First-principles data

HSE06 gives Cd_Ta in Ta2AlC MAX phase (P6_3/mmc) (sublattice concentration 1/16) an average DOS within approximately ±0.4 eV of the Fermi level of 0.240 states/eV per atom.

TM predicts that v_Fe[0] in a sheet of FePd2O6 (36-atom host supercell) has an average DOS within approximately ±0.4 eV of the Fermi level of 0.350 states/eV per atom, a spin polarization near the Fermi level of -85.84 %, a net spin magnetic moment per cell of 10 μ_B and a largest single-site spin moment (m_max) of 2.070 μ_B.

SOGGA gives Pt3Cu5 (R-3m) an average DOS within approximately ±0.4 eV of the Fermi level of 0.546 states/eV per atom.

HSE03 gives Ir_Zr in zirconium monosulfide (P4/nmm) (sublattice concentration 1/16) (remark: doubtful: the cells may differ in a second way, such as a distortion that only some of them made, so their differences needn't come from the stated change) an average DOS within approximately ±0.4 eV of the Fermi level of 0.434 states/eV per atom.